| crystal | symmetry | system | functional | remark | result |
|---|---|---|---|---|---|
| SiCl4 on the α-cristobalite SiO2(101) facet with 4.9 Cl atoms per nm² | - | non-dissociative adsorption, θ = 0.61 nm⁻² | CCSD(T)-corrected RPA+rSE//r2SCAN+rVV10 | not checked against measurements | adsorption energy (negative if bound) -0.33 eV |
| InGaZnO4 | P2/m | Li on Zn's site next to W on In's site, Ga and Zn ordered in rows, charge +2, on the In site with 6 O at 2.15 to 2.21 Å, atom: Li with 5 O at 1.95 to 2.22 Å, part of the defect | r2SCAN ΔSCF | such values missed their lab check, which had only other elements | core-level Li 1s binding-energy shift (relative to Li on Zn's site at charge -1) 0.94 eV; initial-state part of the Li 1s shift (relative to Li on Zn's site at charge -1) 0.93 eV; final-state (screening) part of the Li 1s shift (relative to Li on Zn's site at charge -1) 0.01 eV |
| HNEtMe adsorbed on Ru(0001), with a quarter layer of O in hcp hollows (2×2) | - | non-dissociative adsorption, θ = 0.99 nm⁻² | r2SCAN+rVV10 | - | net Bader charge on the adsorbate 0.16 e; work function change on adsorption -1.14 eV |